Calculated properties

## monoclinic ZrO2 (P21/c), point defect V_O
HSE06 results
(+/2+) double donor level above the valence band: 3.66 eV
(+/2+) double donor level below the conduction band: 1.55 eV
(0/+) donor level above the valence band: 4.03 eV
(0/+) donor level below the conduction band: 1.18 eV
(-/0) acceptor level above the valence band: 4.97 eV
(-/0) acceptor level below the conduction band: 0.24 eV

## Se4 Sn1 Zn2 (I-42m), (001) face, outermost layer a half layer of Sn, subsurface 2 Se
r2SCAN+rVV10 results
surface energy: 0.67 J m-2